{"compound": "solid Zn2(C6H10NS2)4 (C6H10NS2 has SMILES S=C([S-])N1CCCCC1)", "system": "molecular crystal, space group P-1, Z = 1 in the primitive cell", "method": "rev-vdW-DF2", "mean r(Zn–S) [angstrom]": 2.367, "shortest non-bonded S...H distance between molecules [angstrom]": 2.69, "shortest non-bonded S...C distance between molecules [angstrom]": 3.41, "intermolecular d_min(H···H) [angstrom]": 2.23, "shortest non-bonded Zn...C distance between molecules [angstrom]": 4.05}